Formula, Symmetry, System, Functional, Remark, Magnetic moment per atom [μB per atom], experiment
Ca2CoO3, Immm, lattice fixed to that of Ca2MnO3, DFT-LDA, -, 0.00, -
Mn5Al6, Immm, -, HSE03, -, 1.46, -
Lu2Co2O3Se2, I4/mmm, -, DFT (PBEsol), not the ground state, 0.52, -
TiCo4Cu, F-43m, -, DFT (PBEsol), -, 0.65, -
FeIr8, I4/mmm, +1% (001) biaxial strain, HSE06 hybrid DFT, -, 0.18, -
Cs2RbVOF5, I4mm, -, DFT (PBEsol), -, 0.10, -
CrBiO3, Pm-3m, on the lattice of TiBiO3, r2SCAN+rVV10, -, 0.60, "unstrained CrBiO3 (C2/c): saturation moment per atom 0.01 μB (in a saturating field, approximate weak net moment of antiferromagnet, below 120 K)"
Sc2FeCo3, R-3m, -, r2SCAN meta-GGA, doubtful: two programs disagree under PBEsol, 0.84, -
TaNbNiAl, F-43m, on the lattice of TaMoNiAl, rMS-RPBEl, -, 0.00, -
Ti2NbCu6Al3, P4/mmm, -0.5% (001) biaxial strain, HSE06 hybrid DFT, -, 0.20, -
Mo15Co, Pm-3m, [111] axis strained uniaxially by +1.5%, DFT (PBEsol), -, 0.10, -
Sr2YFe3O9, P-3m1, -, vdW-DF-cx, -, 0.65, -